Simulation summary

According to LDA on r2SCAN+rVV10 geometries, a freestanding HfO2 membrane with (-101) faces and 8 cation layers, derived from the monoclinic P21/c polymorph (with 3 H2O taken up on each face per 35 Å² cell) (remark: not checked against measurements; sensitive to the arrangement of H) has a vacuum-level difference ΔE_vac between the two sides (absolute value) of 0.01 eV.
At the harmonic transition-state theory on rev-vdW-DF2 level, CHCCHCHCHC_ad → CHCHCHC_ad + CHC_ad on NiSi(010) (Ni/Si-term., b < a < c) (remark: this method missed its lab check on barriers; the surface itself rearranges; a much lower path may exist) shows a log10 of the rate constant of the forward reaction in s⁻¹ at 200 °C of -8.5, a log10 of the rate constant of the forward reaction in s⁻¹ at 300 °C of -4.7, a log10 of the rate constant of the forward reaction in s⁻¹ at 400 °C of -2.0 and a log10 of the reverse rate coefficient in s⁻¹ per surface site at 300 °C, for unit coverages of the reacting species of 0.1.
At the B3LYP-D4/C-PCM level, the first transition state in the aqueous oxidation of the Si-Si bond of SiH(OSiH3)2-SiH3 (a cluster model of silicon's native oxide) by peracetic acid with HF (3 further explicit waters, etchant at 1 mol/L, its parts already together, multistep oxidation; at this point: Si-O forms and 3 H transfers) shows a Si–Si distance to the leaving group of 2.342 Å, a magnitude of the imaginary frequency ν‡ of 117 1/cm, a d(Si–O) of the forming bond of 2.135 Å and an angle between the forming bond and the leaving-group bond of 84 deg.
According to DD-r2SCAN, C on O's site in HfZrO4 [Pc] (on the O site with 2 Hf + 2 Zr neighbours at a mean 2.19 Å, net spin 1 μB at charge +5 and 0 μB at charge +4) (remark: it has rearranged away from the named sites; one charge is never the lowest (negative U); an unsure charge correction; a lower structure may be missing; such barriers missed their lab check, and real ones can be far lower) has a classical activation energy for electron capture at charge +5, from the CC diagram of 1.50 eV and an electron capture barrier from Marcus theory (initial charge state +5) of 1.00 eV.
At the RPBE//rev-vdW-DF2 level, Si2H6* → SiH3SiH2* + H* over Si-terminated tetragonal MoSi2(112) in the presence of 2.4 (CH3)3CN per nm² (1.65 nm² cell) shows a reverse activation barrier from the separately adsorbed products of 1.52 eV and a transition-state energy relative to the gas-phase reactant of 1.53 eV.
At the HSE06 hybrid DFT level, V_O near the a-HfO2/a-SiO2 interface, model 2 (1.2 Å into the amorphous SiO2 from interface 1, total charge 0, reaction: Si-Si + HF → Si-F + H-Si) (remark: one path at one site in one model; an end point may not be fully relaxed; may include a change elsewhere in the stack; the products have a lower arrangement; not checked against measurements) shows a reverse barrier of 1.97 eV.
At the HISS + one-dimensional multiphonon theory with HSE06 coupling level, carbon at the nitrogen position neighboring boron at the silicon position in beta-Si3N4 (on the N site with 3 Si neighbours at a mean 1.73 Å, net spin 0 μB at charge +2 and 1 μB at charge +1) (remark: depends on where the coupling is taken; such values missed their lab check badly, and real capture can be far faster) shows a direct multiphonon-emission cross section for valence-band hole capture at 300 K, q = +1 of 7.5e-22 cm².
According to B3LYP-D4/C-PCM, the third transition state in the aqueous cleavage of the Si-Si bond of SiH(OH)-Si on an edge of a ten-atom cage cut from silicon and capped with H, as on a (100) face (a cluster model of silicon) by NH2O⁻ (3 further explicit waters, etchant at 1 mol/L, associative path; at this point: H transfer) has a Si–Si distance to the leaving group of 4.218 Å and a magnitude of the imaginary frequency ν‡ of 1484 1/cm.
According to DFT-LDA, P21/c ZrO2 with 6.25% of the cations replaced by La, charge-balanced by O vacancies at 1.56% site concentration (clamped to the polar phase's (001) plane at +2% biaxial strain, in its own lowest orientation, one quasi-random Zr30La2O63 cell) (remark: not checked against measurements) has an energy above the polar Pca2_1 film of -40.0 meV per formula unit.
At the r2SCAN on r2SCAN+rVV10 geometries level, As-substituted γ-InSe (R3m, 6.25% As on the Se site, 1.1×10²¹ cm⁻³) (bulk layered crystal, periodic array of neutral dopants, site beside 3 In (in its layer's lower half, along z), at the undoped r2SCAN+rVV10 lattice, site symmetry 3m) (remark: not checked against measurements; another form is close in energy, and other methods may prefer it) shows a change in Fermi level penetration into the valence band caused by the spin–orbit interaction (undoped host, rigid-band model, matched hole concentration) of 0.014 eV.
At the ωB97X-D3(BJ) level, the gas-phase protonolysis TS for Ta(CH3)2Cl2I + HI → Ta(CH3)Cl2I2 + CH4 (singlet path) shows a magnitude of ν_imag of 299 1/cm and a q_Hirshfeld (first reactant fragment) of 0.01 e.
At the LAK on r2SCAN geometries level, a Ga atom (bonded to 4 O; 3.79 Å from the defect) at interstitial H (charge -1; as H on metal; nearest metals Ga at 1.6 Å, In at 2.0 Å, Zn at 3.0 Å, Ga at 3.1 Å and In at 3.5 Å) in amorphous In-Ga-Zn-O (In:Ga:Zn = 2:3:1) (remark: such values missed their lab check; a learned potential made the glass; usually not the lowest form at this charge; includes a lasting rearrangement of the glass) shows a ⁷¹Ga quadrupole coupling constant (C_Q) of -13.9 MHz.
According to transition-state theory on RPBE, a single Na adatom on Ni(111) (remark: the same calculation in r2SCAN+rVV10 missed its lab check on barriers; a barrier under about 0.01 eV isn't resolved; the prefactor is assumed, and may be tenfold off; only a scale, as the barrier is under 3 kT) has a k_hop per path along the easiest direction (T = 25 °C) of 5.3e+12 s⁻¹, a k_hop per path along the easiest direction (T = 100 °C) of 6.9e+12 s⁻¹, a k_hop per path along the easiest direction (T = 250 °C) of 1e+13 s⁻¹ and a k_hop per path along the easiest direction (T = 400 °C) of 1.3e+13 s⁻¹.
At the r2SCAN meta-GGA level, migration of the sulfur interstitial in cubic TiC [Fm-3m, No. 225] (at rest S takes a site of C and pushes that atom out) (remark: not checked against measurements; the lowest interstitial has a host atom off its site, which may take a high barrier to reach; in the undisturbed crystal it would dissolve less, bind to vacancies much more strongly and perhaps move faster; a lower path may have been missed; reaching this path from the most stable site may cost more) shows an Em (3D diffusion, without ZPE) of 5.60 eV and an Em (3D diffusion, with ZPE) of 5.59 eV.
At the HSE06+D3(BJ)//r2SCAN+rVV10 level, a supported Ti6 cluster on low-cristobalite SiO2(101) covered with OSiMe3 at 2.4 groups/nm² and OH at 2.4 groups/nm² (lowest form found, unreacted with the surface) (remark: the same calculation in r2SCAN+rVV10 missed its lab check; may include a change of the surface itself; an atom lies within the surface; a much lower form may have been missed; rests on an intact structure that is metastable against reacting with the surface; the program warned about an electronic state; the flat form may be barely stable, or a saddle; the heaped form may be barely stable, or a saddle; the flat form isn't level) shows an average energy per atom needed to remove all atoms of the cluster from the surface to vacuum as free atoms of 2.22 eV.
According to HSE06 hybrid DFT, an O vacancy in the near-interface region of amorphous Al2O3 on (001)-oriented bixbyite In2O3 (3.0 Å into the amorphous Al2O3 from interface 1, at a site bonded to 3 Al, Fermi level at the VBM of bixbyite In2O3, against O2 molecules) (remark: one site in one model; not converged with the cell's size; a lower structure may be missing; not checked against measurements) has a ΔEf, charge state +2 of -1.88 eV.
According to rev-vdW-DF2, solid Fe(C9H10BN6)2 (C9H10BN6 has SMILES c1cnn([BH-](n2cccn2)n2cccn2)c1) (molecular crystal, space group P42/ncm, 4 formula units per primitive cell) (remark: this method missed its lab check on differences between like compounds; melting and decomposition are ignored; this method overstates metal-organics' vapor pressures, on average over tenfold; this functional's sublimation energies depend on the pseudopotentials) has a log10(p_vap/Pa) at 25 °C of -7.4, a log10(p_vap/Pa) at 175 °C of 0.5, a log10(p_vap/Pa) at 225 °C of 2.0, a log10(p_vap/Pa) at 275 °C of 3.3 and a temperature giving 1 Torr saturation vapor pressure over the solid of 501 K.
According to DFT (PBEsol), polar orthorhombic HfO2 (space group Pca2_1) with 6.25% of the cations replaced by Ba and 12.5% by Nb (stress-free, one quasi-random Hf26Nb4Ba2O64 cell, uniform polarization reversal with the polar and spacer layers swapping roles) (remark: not checked against measurements) has a polarization reversal barrier of 53.3 meV per formula unit, a relative energy of the reversed state (initial state = 0, dopants not redistributed) of -5.9 meV per formula unit and a Ps = ΔP/2 along the c axis of 49.7 μC/cm².
At the r2SCAN with semicore states level, an O atom (bonded to 1 In and 3 Zn at 1.96 to 2.14 Å) in amorphous In-Zn oxide (In:Zn = 1:5) (defect-free, quenched sample 5) (remark: such values missed their lab check; a learned potential made the glass) shows a ¹⁷O NMR quadrupolar coupling parameter C_Q of 1.85 MHz.
According to PW6B95-D3(BJ)//ωB97X-D3(BJ), the encounter complex for gas-phase conversion of Sc(C2H5)Br2 and Zn(C2H5)2 into Sc(C2H5)2Br and Zn(C2H5)Br by ligand exchange (singlet) (remark: not checked against measurements) has a H − H(separated reactants) at 298 K of -133.1 kJ mol⁻¹.
According to r2SCAN with semicore states, an O atom (bonded to 1 In and 2 Ga at 1.85 to 2.21 Å) in amorphous In-Ga-Zn-O (In:Ga:Zn = 3:1:1) (defect-free, quenched sample 6) (remark: such values missed their lab check; a learned potential made the glass) has a ¹⁷O NMR quadrupolar coupling parameter C_Q of 3.39 MHz.
At the r2SCAN+rVV10 level, a Si atom (bonded to 3 Cl and Si) of intact adsorbed Si2Cl6 on bare Ge(100) slab with p(2×2) dimer buckling (coverage 0.78 per nm²) (remark: at best metastable, as a reacted form is lower) shows a d_min(Si–Cl) of 2.04 Å, a longest Si-Cl bond distance of 2.21 Å, a r(Si-Si) of 2.42 Å and a vertical offset Δz from the highest non-H atom of the pre-adsorption surface of 2.8 Å.
According to r2SCAN meta-GGA, Rh(Cr) Σ11 (113)/[1-10] symmetric tilt grain boundary, fcc Rh host with Cr at the boundary (most stable site, one solute atom per 0.84 nm²) has a shortest Cr-Rh distance from the solute of 2.48 Å, a net atomic charge of the Cr solute (Bader) of 1.01 e, a Hirshfeld-partitioned magnetic moment of solute Cr of 2.49 μB and an atomic volume of the Cr solute (Voronoi) of 13.7 Å^3.
According to r2SCAN on r2SCAN+rVV10 geometries, a surface Cu atom (bonded to 8 Cu, and to C of the adsorbate; level with the adsorbate-free surface's top heavy atom; one of 4 alike) beside reacted W(CO)6 (split into C5O5W (on Cu) and CO (on Cu)) on bare Cu(100) (coverage 0.99 per nm²) (remark: other products may be lower) has a Cu Bader charge (ground state) of 0.12 e and a Bader charge on Cu in the core-hole state, including the charge of the hole of 0.58 e.
At the ωB97M-V//ωB97X-D3(BJ) level, the gas-phase abstraction SiH3N(CH3)2 + NH2 → SiH3N(CH2)(CH3) + NH3 (remark: this method missed its lab check on activation energies) shows an activation enthalpy at 298 K relative to the separated reactants on the doublet surface of 16.2 kJ mol⁻¹.
At the HSE06 hybrid DFT level, N on As's site next to Si on Ga's site in zinc-blende GaAs [F-43m] (charge 0, spin 1/2, about Cs symmetry, nucleus: Ga with 4 As at 2.45 to 2.48 Å, 6.7 Å from the atom with the most spin, mean of 2 alike) (remark: this charge is never the stable one; probably depends on the cell's size; rough, as it's sensitive to the k-mesh; the isotropic part lacks core polarization) shows a ⁶⁹Ga principal hyperfine coupling constant (smallest in magnitude) of 102 MHz, a ⁶⁹Ga A-tensor eigenvalue of intermediate magnitude of 103 MHz and a gallium-69 hyperfine parameter along the principal axis of strongest coupling of 107 MHz.
According to HSE06 on r2SCAN geometries, F-43m CdTe containing 9.0×10²⁰ cm⁻³ of In_Cd defects (6.25% of Cd sites) (periodic array of neutral dopants, at the undoped r2SCAN+rVV10 lattice, no spin-orbit coupling) (remark: not checked against measurements; its carriers are neither clearly free nor bound; the conduction band edge is ill-defined) has a shift of the lowest majority-spin component of the split CBM relative to the undoped CBM of -0.403 eV, a spectral weight of the lowest majority-spin level of the split conduction band minimum of 77 %, a change in energy on doping of the second-lowest component of the split majority-spin conduction band edge of 0.738 eV and a majority-spin spectral weight of the second-lowest level of the split bottom of the conduction band of 22 %.
According to r2SCAN meta-GGA, an In atom (bonded to 5 O and 1 H; to 5 O without the defect; 1.98 Å from the defect) at an O vacancy holding one H (charge -1; as H on metal; the missing O was bonded to 1 In, 1 Ga and 1 Zn; nearest metals Ga at 1.5 Å, In at 1.8 Å, Zn at 2.1 Å, In at 3.6 Å and In at 3.6 Å) in amorphous In-Ga-Zn-O (In:Ga:Zn = 2:1:1) (remark: not checked against measurements; a learned potential made the glass; it may ionize in a larger cell; metals trap two of the electrons, and in HSE06 such forms are almost never as stable as charge +1; without the cell's charged background, about 0.2 eV higher per unit of positive charge; with the core hole its sign may differ) has an initial-state In 1s core-level binding energy shift relative to the In average in the defect-free film of -0.23 eV and an In 1s binding energy shift in the initial-state approximation, relative to the same atom without the defect of -0.20 eV.
According to B3LYP-D4/C-PCM, the third transition state in the aqueous cleavage of the Ge-O bond of Ge(OGeH3)2(OH)-OGeH3 (a cluster model of GeO2) by HF (3 further explicit waters, etchant at 1 mol/L, associative path; at this point: Ge-O breaks) has a germanium–oxygen separation along the bond to the leaving group of 2.755 Å and a magnitude of the imaginary frequency ν‡ of 60 1/cm.
According to r2SCAN meta-GGA, Y on Ga's site in Ga7AlAs8 [F-43m] (an ordered alloy, on the 24g site with 4 As neighbours at a mean 2.46 Å) has a minimum Y–As interatomic distance in charge state 0 of 2.71 Å and an Y displacement from the ideal lattice site, charge state 0 of 0.14 Å.
At the r2SCAN meta-GGA level, an In atom (neighbours O at 2.07, 2.07, 2.12 and 2.17 Å; H at 1.88 Å; nearest metal In at 3.14 Å; 1.88 Å from the defect) at an O vacancy holding one H (charge +1; as H on metal; the missing O was bonded to 3 In; nearest metals In at 2.1 Å, In at 2.2 Å, In at 2.5 Å, Zn at 3.1 Å and Zn at 3.1 Å) in indium zinc oxide (amorphous, 2 In per 1 Zn) (remark: such values missed their lab check, which had only other elements; a learned potential made the glass) shows a ¹¹⁵In NMR quadrupolar coupling parameter C_Q of 166 MHz and an asymmetry parameter η of the electric field gradient tensor of 0.17.
According to harmonic transition-state theory on RPBE//rev-vdW-DF2, the surface reaction Si3H8* → SiH3SiHSiH3* + H* on the (110) face of CsCl-type RuSi with mixed Ru–Si termination and 3.1 preadsorbed PF3 per nm² (0.97 nm² cell) has a log10 of the reactive sticking probability at 300 °C, assuming no blocking by the layer of -7.8.